Calculated properties

Task: estimate the r2SCAN result for K4Ti2(O2)2F8·H2O (space group C2/c).
Answer: main component V_zz of the EFG tensor at Ti 1.38 ×10²¹ V/m², EFG asymmetry parameter η at the Ti site 0.98, unsigned quadrupole coupling constant (QCC) of Ti 8.23 MHz, frequency of the uppermost Ti NQR line 1.58 MHz, main component V_zz of the EFG tensor at H 3.83 ×10²¹ V/m² and EFG asymmetry parameter η at the H site 0.10

Task: estimate the r²SCAN+U result for CsLiNpBr6 (space group P-31c).
Answer: atomic volume 40.5 Å³/atom

Q: What does r²SCAN+U give for monoclinic AgMnO₇P₂ (space group P2₁/c)?
A: The d ln M/d ln V is 0.09 and the modulus of hydrostatic compression is 75.8 GPa.

Task: estimate the r2SCAN result for rhombohedral O₁₂Po₃Rb₂Ta (space group R3̄m).
Answer: unsigned quadrupole coupling constant (QCC) of Ta 181 MHz, frequency of the uppermost Ta NQR line 38.7 MHz, main component V_zz of the EFG tensor at Po -12.0 ×10²¹ V/m² and EFG asymmetry parameter η at the Po site 0.51